Calculated properties

| crystal | space group | case | method | remark | highest optical phonon frequency at Γ [cm⁻¹] |
|---|---|---|---|---|---|
| PtAg3 | Pm-3m | +1% uniaxial strain along [111] | EAM (force field) | without LO-TO splitting | 194 |
| Ni5Zr | Cmmm | -0.8% uniaxial strain along [010] | PET-OMAD-S (machine-learned potential) | without LO-TO splitting | 266 |